Calculated properties

With hybrid DFT (HSE06), we obtain for the (10-10) face of Sc4RhPd2Ag in R-3m (film thickness 5.3 Å) an electron work function of 3.33 eV.